Simulation summary

compound, case, functional, remark, "specific surface energy (mean of both faces, relative to the equally strained crystal and free H2O at 0 K) [J/m²]", energy relative to unstrained bulk monoclinic (P21/c) phase and free H2O at 0 K [meV per cation], "E_bulk(parent crystal, same strain) − E_bulk(monoclinic P21/c, unstrained) [meV per cation]"
a free-standing (101) film of 8 cation layers cut from polar orthorhombic (Pca21) Hf0.5Zr0.5O2, "polar axis c, Hf and Zr in alternate planes, at +1.5% biaxial strain, with 1 × (OH⁻ added on the positive face and H⁺ added on the negative face) per 38 Å² cell", PBEsol on r2SCAN+rVV10 geometries, not checked against measurements, 1.18, 423.5, 74.0